Calculated properties

1. Cu$_{2}$SnTe$_{3}$ (Cc, No. 9), Cc order: DFT-r2SCAN ρ 6.058 g/cm^3, average nearest-neighbour interatomic distance 2.607 Å, length of lattice vector a 7.501 Å, cell parameter along the b axis 12.97 Å, cell parameter along the c axis 7.515 Å, ∠(a, c) of the conventional cell 109.5 °; vs experiment: Cu2SnTe3 (cubic, F-43m): density = 6.29 g/cm³ (calculated from X-ray cell)
2. Ca$_{2}$Sc$_{2}$O$_{5}$ (Pbam, No. 55), at 6 GPa: DFT-r2SCAN ρ 3.704 g/cm^3, average nearest-neighbour interatomic distance 2.093 Å, average nearest-neighbor distance at the 8-coordinate Ca site 2.554 Å
3. Nb$_{2}$AgCo$_{3}$ (R$\bar{3}$m, No. 166): DFT-r2SCAN ρ 9.541 g/cm^3, average nearest-neighbour interatomic distance 2.566 Å, length of lattice vector a 4.855 Å, cell parameter along the c axis 12.04 Å, average nearest-neighbor distance at the 6-coordinate Ag site 2.447 Å
4. Hf$_{2}$SnGeO$_{8}$ (Pmmn, No. 59): DFT-r2SCAN ρ 8.073 g/cm^3, average nearest-neighbour interatomic distance 1.971 Å, length of lattice vector a 6.645 Å, cell parameter along the b axis 6.674 Å, cell parameter along the c axis 6.273 Å
5. CdScPdNi (P4$_{2}$/mmc, No. 131): DFT-r2SCAN ρ 8.228 g/cm^3, average nearest-neighbour interatomic distance 2.766 Å
6. MgSc$_{2}$SnO$_{6}$ (P$\bar{3}$m1, No. 164): HSE06+D3 ρ 4.471 g/cm^3, average nearest-neighbour interatomic distance 2.007 Å, length of lattice vector a 3.348 Å, cell parameter along the c axis 12.59 Å, average nearest-neighbor distance at the 4-coordinate Sc site 1.971 Å
7. Sr3Mg2P4 (C2/m): DFT-r2SCAN ρ 3.275 g/cm^3, average nearest-neighbour interatomic distance 2.668 Å, length of lattice vector a 16.02 Å, cell parameter along the b axis 4.337 Å, cell parameter along the c axis 6.848 Å, ∠(a, c) of the conventional cell 111.9 °
8. Sn$_{5}$C$_{4}$Si (Cm, No. 8): DFT-r2SCAN ρ 6.178 g/cm^3, average nearest-neighbour interatomic distance 2.011 Å, length of lattice vector a 12.00 Å, cell parameter along the b axis 3.657 Å, cell parameter along the c axis 9.124 Å, ∠(a, c) of the conventional cell 116.0 °
9. KCuPS$_{4}$ (I$\bar{4}$, No. 82): DFT-PBEsol ρ 2.526 g/cm^3, average nearest-neighbour interatomic distance 2.234 Å, length of lattice vector a 6.798 Å, cell parameter along the c axis 7.450 Å, average nearest-neighbor distance at the 4-coordinate K site 3.033 Å
10. Co$_{2}$AgNi (P4/mmm, No. 123): DFT-PBEsol ρ 9.861 g/cm^3, average nearest-neighbour interatomic distance 2.529 Å, length of lattice vector a 3.577 Å, cell parameter along the c axis 3.744 Å, average nearest-neighbor distance at the 12-coordinate Ag site 2.569 Å
11. Cu$_{5}$Pt$_{3}$ (P4/mmm, No. 123): DFT-PBEsol ρ 14.59 g/cm^3, average nearest-neighbour interatomic distance 2.587 Å, length of lattice vector a 5.372 Å, cell parameter along the c axis 3.561 Å, average nearest-neighbor distance at the 12-coordinate Cu site 2.627 Å
12. In$_{6}$Ag$_{2}$Ga (P$\bar{3}$m1, No. 164): DFT-r2SCAN ρ 7.474 g/cm^3, average nearest-neighbour interatomic distance 2.907 Å, length of lattice vector a 4.750 Å, cell parameter along the c axis 11.08 Å, average nearest-neighbor distance at the 14-coordinate In site 3.511 Å
13. Tl$_{2}$PdF$_{3}$Cl (Amm2, No. 38): DFT-PBEsol ρ 6.715 g/cm^3, average nearest-neighbour interatomic distance 2.263 Å, length of lattice vector a 3.744 Å, cell parameter along the b axis 9.570 Å, cell parameter along the c axis 8.388 Å, average nearest-neighbor distance at the 6-coordinate Tl site 2.851 Å
14. LaNaSeSO$_{8}$ (P3m1, No. 156): DFT-r2SCAN ρ 3.677 g/cm^3, average nearest-neighbour interatomic distance 1.705 Å, length of lattice vector a 5.335 Å
15. MgCu$_{2}$I$_{4}$ (I$\bar{4}$2m, No. 121): DFT-HSE06 ρ 4.648 g/cm^3, average nearest-neighbour interatomic distance 2.663 Å, length of lattice vector a 6.178 Å, cell parameter along the c axis 12.34 Å, average nearest-neighbor distance at the 4-coordinate Mg site 2.743 Å
16. Cd$_{3}$PrBi$_{2}$ (P$\bar{3}$m1, No. 164): DFT-PBEsol ρ 9.515 g/cm^3, average nearest-neighbour interatomic distance 3.115 Å, length of lattice vector a 5.213 Å, cell parameter along the c axis 6.644 Å, average first-shell bond length around the Cd site 3.286 Å
17. ZrTiSn2Se2 (P4mm): DFT-r2SCAN ρ 6.960 g/cm^3, average nearest-neighbour interatomic distance 2.778 Å, length of lattice vector a 3.936 Å, cell parameter along the c axis 8.232 Å, average nearest-neighbor distance at the 8-coordinate Sn site 2.911 Å
18. VNbCo$_{6}$ (P$\bar{6}$m2, No. 187): DFT-PBEsol ρ 9.404 g/cm^3, average nearest-neighbour interatomic distance 2.436 Å, length of lattice vector a 5.017 Å, cell parameter along the c axis 4.029 Å, average nearest-neighbor distance at the 12-coordinate Nb site 2.518 Å
19. RhPb$_{2}$ (Fm$\bar{3}$m, No. 225): DFT-r2SCAN ρ 11.84 g/cm^3, average nearest-neighbour interatomic distance 2.867 Å, length of lattice vector a 6.621 Å, average nearest-neighbor distance at the 4-coordinate Pb site 2.867 Å
20. TaWCo$_{3}$Al$_{3}$ (Pmm2, No. 25): DFT-PBEsol ρ 9.776 g/cm^3, average nearest-neighbour interatomic distance 2.489 Å, length of lattice vector a 2.795 Å, cell parameter along the b axis 4.289 Å, cell parameter along the c axis 8.822 Å, average nearest-neighbor distance at the 12-coordinate W site 2.697 Å
21. Mn2B2Sn (Cmmm): DFT-PBEsol ρ 8.076 g/cm^3, average nearest-neighbour interatomic distance 2.077 Å, length of lattice vector a 2.909 Å, cell parameter along the b axis 12.41 Å, cell parameter along the c axis 2.850 Å, average nearest-neighbor distance at the 2-coordinate Sn site 2.640 Å
22. In$_{5}$B$_{2}$P$_{5}$As$_{2}$ (Imm2, No. 44): DFT-r2SCAN ρ 4.882 g/cm^3, average nearest-neighbour interatomic distance 2.380 Å, length of lattice vector a 3.864 Å, cell parameter along the b axis 3.884 Å, cell parameter along the c axis 40.80 Å, average nearest-neighbor distance at the 4-coordinate B site 2.199 Å
23. SrLi$_{2}$Se$_{2}$ (I4$_{1}$/amd, No. 141): DFT-HSE06 ρ 3.359 g/cm^3, average nearest-neighbour interatomic distance 2.552 Å, length of lattice vector a 6.245 Å, cell parameter along the c axis 13.15 Å, average nearest-neighbor distance at the 2-coordinate Se site 2.419 Å
24. AgInBi (R3m): DFT-r2SCAN ρ 9.408 g/cm^3, average nearest-neighbour interatomic distance 2.954 Å, length of lattice vector a 3.509 Å, cell parameter along the c axis 21.43 Å, average nearest-neighbor distance at the 12-coordinate Bi site 3.384 Å